Simulation summary

compound & symmetry & system & theory & result \\
\hline
Cd2Mg2SeTe3 & #6 & - & BLYP+D3 & electron band mass 0.14 m_0 \\
zirconium tantalum titanium silicide (Zr3Ta2Ti3Si8) & #6 & neutral Ti vacancy (V_Ti) (site 1 of 3), 32-atom simulation cell & HSE03 & density of electronic states g(E) within roughly 0.4 eV on either side of the Fermi level 0.352 states/eV per atom \\
Mg-Ni compound MgNi3 & #194 & (10-10) facet, slab thickness = 8.9 Å & PBEsol+SOC & magnetic moment 0.28 Bohr magnetons per atom \\
magnesium tin zinc oxide (MgSn4ZnO6) & #8 & - & MS0 & hole effective mass m_h* harmonically averaged over directions 0.578 m_0 \\
C5Si3Ti2 & #119 & Ta-on-Ti substitution (Ta_Ti), on 1 of 10 sublattice sites & r2SCAN+D3(BJ) & substitutional energy 0.55 eV \\
sodium silver thallium fluoride (NaAgTl2F6) & #146 & Si-on-Tl substitution (Si_Tl) (6-fold site), on 1 of 6 sublattice sites & GGA-PBEsol & computed energy separation between the highest filled and lowest empty states 0.108 eV \\
ScTiCu4Al2 & I41/amd & (110) surface, 10.7 Å film & GGA-PBEsol & surface energy 1.88 J/m^2 \\
scandium cobalt ruthenium carbide (Sc2CoRuC4) & #115 & - & GGA-PBEsol & computed bandgap energy 0.00 eV \\